TASK gives Zn_i near the amorphous SiO2/amorphous InGaZnO4 interface, model 2 (3.9 Å into the amorphous SiO2 from interface 2, bonded to 3 O at charge +2, unbonded at charge 0) (remark: one site in one model; one charge is only metastable; the same calculation in HSE06 missed its lab check) a Fermi level above the amorphous InGaZnO4 VBM at which charge states +1 and 0 have equal formation energy of 3.18 eV.